Calculated properties

4H-SiC (P63mc), interstitial Al, 4H polytype, charge +1, no free-carrier scattering, 1e20 defects/cm³ by r²SCAN + T-matrix and Boltzmann transport (remark: this method missed its lab check on dopants that give free carriers; the defect's scattering is probably a little low) => mean phonon relaxation rate due to defect scattering at 2 THz 0.29 ns⁻¹, mean phonon relaxation rate due to defect scattering at 3 THz 1.7 ns⁻¹, mean phonon relaxation rate due to defect scattering at 4 THz 7.5 ns⁻¹, mean phonon relaxation rate due to defect scattering at 6 THz 130 ns⁻¹, mean phonon relaxation rate due to defect scattering at 8 THz 150 ns⁻¹, mean phonon relaxation rate due to defect scattering at 12 THz 180 ns⁻¹
Al2O3-on-Al0.25Ga0.75N heterostructure with (0001) substrate orientation, N vacancy (charge +3; 4.0 Å into the Al0.25Ga0.75N from the interface at the Ga face (0001) of Al0.25Ga0.75N; nearest its centre are Al at 2.4 Å, Ga at 2.4 Å and Al at 2.4 Å) in a stack by PBEsol on HSE06 geometries (remark: atoms' shifts narrowly missed their lab check; one small model of the interface; the glass has partly ordered) => defect-induced N 1s core-level binding energy shift (initial-state approximation, single atom at 3.3 Å from the defect centre, higher-valued of 2 groups there) 1.43 eV
Si4O5N2/Si(001) stack, O atom (bonded to 2 Si at 1.62 to 1.64 Å with an angle of 136°; 2.7 Å from the defect's centre; 0.1 Å into the Si from the interface) at interstitial O (charge 0; 0.5 Å into the Si from the interface) in a stack by r²SCAN ΔSCF on HSE06 geometries (remark: atoms' shifts narrowly missed their lab check; one small model of the interface) => O 1s core-level shift relative to the same atom in the defect-free structure 0.26 eV
a Si dangling bond (backed by two Si and one O) with Al in place of the Si near the interface of SiO2 on Si0.75Ge0.25(001) strained to Si, 0.8 Å into the Si0.75Ge0.25 from interface 2 by HISS (remark: one site in one model; shallow levels aren't counted) => charge state with the lowest formation energy at every Fermi level in the Si0.75Ge0.25 gap 0.00 e
clean Si-Co-Si trilayer-terminated CoSi2(111), surface Co atom (bonded to 7 Si, and to Zr of the adsorbate; 0.6 Å below the adsorbate-free surface's top heavy atom; one of 3 alike) beside intact adsorbed ZrCp(NMe2)3, coverage 0.91 × 10¹⁴ cm⁻² by r²SCAN ΔSCF on r²SCAN+rVV10 geometries (remark: its lab check passed, but had no case like this; partly dissociated, with a bond stretched by over 18%; its calibration, in a metal, may not carry over) => Co 2p3/2 BE (vs. E_F, one-point calibration to experiment) 778.37 eV
bixbyite-structure In2O3(111) surface hydroxylated with 3.4 bridge-bonded OH per nm², reaction O-H* + InMe2(dmp) → O-InMe2* + NMe2Pr (first ligand exchange; dmp = 3-dimethylaminopropyl), cell cross-section 1.78 nm² parallel to the surface by RPBE//r²SCAN+rVV10 (remark: r2SCAN+rVV10 missed its lab check on barriers; a higher saddle may lie on the way) => activation energy from the adsorbed state 0.79 eV, E_TS − E(separated reactants) 1.47 eV, backward barrier from the adsorbed products 1.64 eV
2L WSSe (SWSe–SeWS, AbA BcB stacking), under -4% biaxial strain, stacking listed bottom to top, anions in uppercase by r²SCAN+rVV10 (remark: not checked against measurements) => vertical distance between the nearest atomic planes of adjacent layers 3.384 angstrom, potential step ΔV (upper minus lower vacuum) -21.6 mV, in-plane rigid-layer mode frequency 13.3 cm^-1, LB mode frequency (rigid-layer approximation) 25.8 cm^-1, VB splitting at K (top two bands) 29 meV, difference in mean electrostatic potential at the atomic sites (upper layer minus lower) -19.6 mV
amorphous Na2Si2O5, one H2 molecule, at one cell's lowest site, centred 2.57 Å from the nearest atom of the undisturbed glass, closest contact H to Na 2.51 Å by PBE0-D3(BJ) on r²SCAN+rVV10 geometries (remark: not checked against measurements; a learned potential made the glass) => E(host + dissolved gas) − E(host) − E(free gas) -0.22 eV
carbon (C) (Fd-3m), C-site S impurity at the 30-degree Shockley partial dislocation, Burgers vector 1/6⟨112⟩, line along ⟨110⟩, glide plane (111), core structure: glide set, with its core atoms paired along the line, one defect per 10.1 Å of line by DFT-r2SCAN => shortest interatomic distance from S in the bulk crystal (charge state +1) 1.68 angstrom, Löwdin charge of S in the bulk, charge state +1 1.29 e, local magnetic moment of S in the bulk host, charge state +1 (Hirshfeld partitioning) 0.34 Bohr magnetons
clean Si0.5Ge0.5(001)-2×1, band of the symmetric B-H stretch of BH2 bonded to Si (one mode per cell) at the reacting site after the step BH3(g) → BH2* + H* (at the two atoms of one dimer (bare Si and bare Si)), cell covering 2.5 square nanometres by rev-vdW-DF2 (remark: not checked against measurements; the product may have lower forms) => surface-normal component of the infrared intensity per cell 25 km/mol
amorphous In-Ga oxide (In:Ga = 1:2), O atom (bonded to 1 In and 3 Ga at 1.90 to 2.26 Å), defect-free, quenched sample 6 by r²SCAN with semicore states (remark: such values missed their lab check; a learned potential made the glass; the sign means little, as η is near 1) => ¹⁷O quadrupolar coupling constant C_Q 1.58 MHz
HZO (HfZrO4) (Pc), Al_Zr–Al_Hf, polar orthorhombic phase, Hf and Zr in alternate (001) planes, charge -1, spin 1/2, about C1 symmetry, nucleus: Al with 6 O at 1.85 to 1.99 Å, part of the defect, 1.99 Å from the atom with the most spin by DFT-HSE06 (remark: this charge is never the stable one) => ²⁷Al quadrupolar coupling constant -5.91 MHz, quadrupole asymmetry parameter 0.77, spin-up minus spin-down electron count in the atom's Voronoi cell -0.008 electrons, site-projected net spin of s character (PAW sphere) -0.003 electrons, spin-up minus spin-down p occupation in the atom's PAW sphere -0.004 electrons, d-orbital spin population in the atom's PAW sphere -0.001 electrons
silicon (100) surface (2×1) whose dimers each carry one hydrogen atom and one OH group, with all the groups on the same side of the row, C atom (in CH2O; bonded to 2 H and O, and to Si of the surface) of reacted HCHO (inserted into a surface Si-Si bond), coverage 0.85 × 10¹⁴ cm⁻² by r²SCAN ΔSCF on r²SCAN+rVV10 geometries (remark: not checked against measurements; the surface is metastable, as it has a lower form; other products may be lower) => C 1s photoelectron binding-energy shift ΔE_b, taking C bonded to 2 H and O in gaseous HCHO as zero -4.45 eV, ground-state (initial-state) contribution to the C 1s CLS relative to C bonded to 2 H and O in gas-phase HCHO -1.18 eV, final-state (screening) contribution to the C 1s core-level shift relative to C bonded to 2 H and O in gaseous HCHO -3.27 eV
Ge(111), with one H on each top Ge atom, etch step (*Ge)GeH3 → *GeH + GeH2(g) (GeH2 leaving), 1.25 nm² cell by HSE06-D3(BJ)//r²SCAN+rVV10 with a CCSD(T) cluster correction (remark: r2SCAN+rVV10 missed its lab check on desorption) => rxn energy (to sep. products) 2.34 eV
the gas-phase dissociative electron attachment e⁻ + Sc(NH2)(NEtMe)2 → Sc(NEtMe)2 + NH2⁻ by r²SCAN-D4//ωB97X-D3(BJ) (remark: not checked against measurements) => reaction threshold energy from thermochemistry at 0 K 3.60 eV
hydroxylated monoclinic HfO2(-111), with 2.3 terminal OH and 2.3 bridging OH per nm², band of the antisymmetric Si-Cl stretch of Cl bonded to Hf and Si (mixed with the antisymmetric Hf-O stretch of O bonded to three Hf and Si; one mode per cell) at the reacting site after the step O-H* + Si2Cl6 → O-Si(SiCl3)Cl2* + HCl (SiCl3 = trichlorosilyl), 1.3 nm² cell by DFT-PBEsol (remark: not checked against measurements; the product may have lower forms) => surface-normal component of the infrared intensity per cell 1.3 km/mol
zinc blende gallium(III) phosphide, O_P–Cd_Ga, charge -1, spin 1/2, about C3v symmetry, nucleus: P with 4 Ga at 2.36 to 2.40 Å, 2.4 Å from the atom with the most spin, mean of 6 alike by DD-PBE0 on HSE06 geometries (remark: this charge is never the stable one; probably depends on the cell's size) => spin-up minus spin-down electron count in the atom's Voronoi cell 0.025 electrons
silicon carbodiimide nitride (Si2CN4) (Aea2), Ti_i by DFT-HSE06 (remark: a lower state may be missing; this method missed its lab check on levels) => PL FWHM (300 K, electron capture, initial charge +1) 0.81 eV
Ni(CH2CHCH2)Cp adsorbed on Al/Ni-terminated NiAl(110) precovered with 2.1 CH3CH(CH2)CH3 per nm², 0.94 nm² cell by rev-vdW-DF2 => sum of net atomic Bader charges over the adsorbate -0.03 e, adsorption-induced work function change -0.34 eV, highest unscaled harmonic adsorbate frequency ω_max 3151 cm^-1
ZrO2:(La,Nb) in the polar Pca2₁ phase, on 6.25% and 6.25% of cation sites respectively, (001) film, 0% biaxial strain, Zr28La2Nb2O64 SQS cell, homogeneous polarization switching via the tetragonal phase by r²SCAN+rVV10 (remark: not checked against measurements) => polarization switching barrier 24.0 meV per formula unit, energy of the switched state relative to the initial state, with the dopant sites unchanged -6.1 meV per formula unit, P_s = ΔP/2 along the c axis 50.8 μC cm⁻²
interstitial H near the interface of amorphous Al2O3 on bixbyite In2O3(001), 0.9 Å into the bixbyite In2O3 from interface 1, bonded to 1 O at charge +1, bonded to 1 Al + 1 In at charge -1, Fermi level at the VBM of bixbyite In2O3, against H2 molecules by HISS (remark: one site in one model; includes a wider rearrangement of the stack; its depth differs with its charge; not checked against measurements) => defect formation energy in charge state +1 -4.52 eV
clean Au(111), ordered monolayer of the sulfonic acid C12H26O3S (R-SO3H → RSO3* + ½ H2, R = dodecyl), molecules packed at 3.92 per nm², 2 to a cell by rev-vdW-DF2 (remark: this kind of calculation missed its lab check; such tilts were far too large; without the herringbone reconstruction) => average tail tilt angle from the surface normal 46 degrees
Mg_Mo at the (112)[1-10] symmetric tilt grain boundary in C11b MoSi2, solute coverage of one atom per 0.82 nm² by RPBE (remark: not checked against measurements) => segregation energy at the most stable site, relative to a substitutional site in bulk MoSi2 (negative = favorable segregation) -1.13 eV
diffusion of Zr within the plane of the Σ3 (112)/[1-10] symmetric tilt GB of FCC Cu by DFT-PBEsol (remark: the same calculation in r2SCAN missed its lab check) => activation energy Q for diffusion parallel to [1-10], incl. any defect formation 1.19 eV, activation energy Q for diffusion parallel to [11-1], incl. any defect formation 1.82 eV, minimum activation energy over directions, referenced to bulk diffusion -0.48 eV, Q_gb,min − Q_bulk + E_seg -1.13 eV